Computed values

| formula | space group | method | density of states within about 0.2 eV of the Fermi energy [states/eV per atom] | GH [GPa] | Hill Young's modulus EH [GPa] |
|---|---|---|---|---|---|
| ordered W0.5Mo0.5Si2 | Cmmm | DFT (LDA) | 0.082 | 200.0 | 466.4 |